Simulation summary

KGe5As5P2 (Pmc2_1, No. 26); r2SCAN, of the electrons alone, at long wavelengths; birefringence magnitude 1.079; refraction index 2.781
NaBP2O7 (Pcca, No. 54); r2SCAN, of the electrons alone, at long wavelengths; birefringence magnitude 0.023; refraction index 1.463
YOBr (P4/nmm, No. 129); r2SCAN, of the electrons alone, at long wavelengths; birefringence magnitude 0.149; refraction index 1.971
tetradymite-type Bi2TeSe2; r2SCAN, of the electrons alone, at long wavelengths; birefringence magnitude 1.028; refraction index 4.337